Calculations on Rb2Sn2H5Br (P4/mmm) (pressure: 2 GPa) with DFT (PBE) yield an a-axis length of 4.473 angstrom, a unit cell dimension c of 10.24 angstrom, a D_calc of 3.999 g cm⁻³, a mean distance to the closest neighbouring atom of 2.427 angstrom, a shortest Sn nearest-neighbour distance of 2.029 angstrom and a longest Sn bond length in the first coordination shell of 2.237 angstrom. With SCAN, we obtain for MgAl2ZrO6 (P4/mmm) a mean atomic volume of 9.4 Å^3/atom. With PET-OMat-S (machine-learned potential), we obtain for ordered Ge0.25Si0.75O2 (P2/m) (uniaxial strain ε = -3.6% along [100]) a mean atomic volume of 8.3 Å^3/atom. With DFT (PBE), we obtain for face-centered cubic palladium a c44 of 61.79 GPa, a Hill-averaged Poisson ratio of 0.385, a longitudinal wave speed c_L in a polycrystal of 4.412 km s⁻¹, a shear sound speed (polycrystalline) of 1.909 km s⁻¹ and a θ_D from elastic constants of 258.7 K. In the lab, it shows a C44 of 71.7 GPa (single crystal), a Poisson's ratio of 0.39 (fcc), a longitudinal speed of sound of 4.68 km/s, a transverse speed of sound of 1900 m/s, or 1.9 km/s (fcc) and a Debye temperature of 274 K (bulk value). Calculations on Ga4NP3 (P-4m2) (+2.25% shear strain between [100] and [001]) with DFT (PBE) yield a frequency of the lowest Γ-point optical mode (negative values denote imaginary frequencies) of 83.73 1/cm. Calculations on Hg2Zn3S4Se (Imm2) (applied [100]–[010] shear of +3%) with mBJ yield a hole effective mass (harmonic mean over directions) of 0.519 m_e. With PW91, we obtain for BaPbAsI (Pmm2) a mean atomic volume of 51.0 Å^3/atom. With HSE06@PBE, we obtain for In5Ga3Te8 (C2) (+0.8% biaxial strain in the (100) plane) (remark: doubtful: the k-points may have missed a band edge, or a crossing of bands) a theoretical band-gap energy of 0.59 eV. Calculations on Ba2ZrTiO6 (P4/mmm) (-2% biaxial strain in the (110) plane) with DFT (PBEsol) yield an electron effective mass m* of 0.58 m_e. With SevenNet-l3i5 (machine-learned potential), we obtain for ordered Mg0.125Zn0.875S (Pm) a G_VRH of 27.28 GPa and a Hill Young's modulus E_H of 71.94 GPa. Calculations on CoSiC (F-43m) with DFT-LDA yield a formation energy from the elements of 0.72 eV/atom. Calculations on discandium trisulfide (C2/m) (uniaxial strain ε = +1% along [010]) with r2SCAN meta-GGA yield a theoretical direct gap E_g,dir of 1.921 eV. As measured, unstrained Sc2S3 (Fddd) has a band gap of 2.8 eV. Calculations on ordered Ge0.125Si0.875 (Amm2) (biaxial ε_∥ = -0.5%, (100) plane) with DFT-LDA (remark: doubtful) yield an electron effective mass m* of 0.31 m_e. Calculations on VRuO4 (Cmmm) (uniaxial strain ε = +2.4% along [001]) with r2SCAN meta-GGA (remark: doubtful: it includes the strain energy of another functional's geometry) yield an elastic strain energy of 5.180 meV atom⁻¹. With SevenNet-0 (machine-learned potential), we obtain for Hf2Zr3Ti2N7 (C2/m) a mean atomic volume of 11.4 Å^3/atom. Calculations on PtCo3V2Si2 (Pm) with PET-OMat-S (machine-learned potential) yield a mean atomic volume of 12.5 Å^3/atom. With DFT (PBE), we obtain for SnGe13 (Cm) (biaxial ε_∥ = -3%, (010) plane) a mean atomic volume of 23.7 Å^3/atom. Calculations on BaSrZr2O6 (Amm2) (uniaxial strain ε = -1.2% along [001]) with AM05 yield a theoretical direct gap E_g,dir of 3.469 eV. Calculations on K2TaNbO6 (Amm2) with DFT-LDA yield a formation energy from the elements of -2.70 eV/atom. Calculations on an isolated sheet of indium monoiodide with HSE06@PBE yield an electron affinity of 2.48 eV. Calculations on Ir4Ni4Ge3Si5 (Pm) with MACE-MPA-0 (machine-learned potential) yield a frequency of the lowest Γ-point optical mode (negative values denote imaginary frequencies) of 70.57 1/cm. With DFT (PBEsol), we obtain for Cd4BeTe5 (R3m) a hole effective mass (harmonic mean over directions) of 0.190 m_e. With MACE-MPA-0 (machine-learned potential), we obtain for Sr2ScTaO6 (C2/c) (biaxial ε_∥ = +1%, (001) plane) an elastic strain energy of 2.124 meV atom⁻¹ and a half-trace of the in-plane stress tensor (compression negative) of 2.507 GPa. Calculations on Li2CuAs (Fm-3m) (on the lattice of Li2NaAs) with DFT (PBEsol) yield an electronic density of states near the Fermi level (within about 0.2 eV) of 0.342 states/eV per atom and a Fermi-surface average of v_F of 5.326 10⁵ m/s.